DFT results

[r²SCAN+rVV10] α-cristobalite SiO2(101) surface with 4.9 single silanol groups/nm², reaction Ga-O-H* + LaCp3 → Ga-O-La(C5H5)2* + CpH (next cycle's ligand exchange; following O-H* + GaMe3 → O-GaMe2* + CH4 and then O-GaMe2* + H2O → O-GaMe(OH)* + CH4 and then O-GaMe(OH)* + H2O → O-Ga(OH)2* + CH4; the grafted Ga is bonded to one O and one OH of the surface), 1.63 nm² cell (remark: the reference surface relaxed to a lower form; the starting fragment isn't quite the equation's): length of the newly formed La–O bond in the product = 2.52 Å